[the RPA on formation and cohesion (on r2SCAN's orbitals)] ScRhSi (scandium rhodium silicide) (space group Pnma): compound formation energy from RPA total energies = -1.09 eV/atom, RPA cohesive energy = 5.78 eV/atom
[r2SCAN+rVV10] TcN₂H₈O₃ (space group C2): calculated energy gap = 1.17 eV
[r2SCAN+rVV10] Pb₆Se₅ (lead selenide) (space group C2/m): modulus of rigidity = 17 GPa, E-modulus = 46 GPa
[DFT (r2SCAN)] Li4AlBO2N2 (space group Pmmn), (001) surface: surface energy γ = 0.97 J/m^2